Computed values

Formula & Space group & Method & max abs(m) in Gd atomic spheres [Bohr magnetons] & max abs(m) in Mn atomic spheres [Bohr magnetons] \\
\hline
LiGdMnO$_3$ & Cmcm, no. 63 & hybrid DFT (HSE06) & 6.84 & 4.39 \\